Simulation summary

Task: estimate the rev-vdW-DF2 result for Pd in place of one Ta atom 3.3 Å below the Si-terminated TaSi2(10-12) surface.
Answer: height of Pd relative to the top atomic plane of the clean surface -3.48 Å, off-centre displacement of the palladium atom 0.19 Å, closest palladium–silicon contact distance 2.50 Å, AIM atomic charge q_Pd -0.63 e and greatest distance moved by a host atom 0.26 Å

Q: What does rev-vdW-DF2 give for Si-terminated tetragonal WSi₂(112) with one W atom 3.1 Å below the surface replaced by Pd?
A: The height of Pd relative to the top atomic plane of the clean surface is -3.27 Å, the off-centre displacement of the palladium atom is 0.13 Å, the closest palladium–silicon contact distance is 2.54 Å, the AIM atomic charge q_Pd is -0.65 e and the greatest distance moved by a host atom is 0.26 Å.